{"formula": "Fe-Pd-Ag compound FePd9Ag2", "sg": "P4/mmm, tetragonal", "case": "neutral Fe on the Ag site, 24-atom cell, chemical potentials of the pure elements", "xc": "optPBE-vdW", "remark": "doubtful: it includes the strain energy of another functional's geometry", "E_f [eV]": -0.25}